[HSE06] Ge dangling bond back-bonded to three Ge atoms near the GeO2/Ge(001) interface, 0.8 Å into the Ge from interface 1 (remark: one site in one model; one charge is only metastable; this method failed its lab check on Si and SiC): (+1/0) charge transition level above the Ge VBM = -0.39 eV, E_C − E_t (+1/0, Ge) = 1.06 eV, ε(+1/0) − E_VBM, a-GeO2 = 3.16 eV, separation between the amorphous GeO2 conduction-band edge and the +1/0 trap level, E_C − E_t = 2.03 eV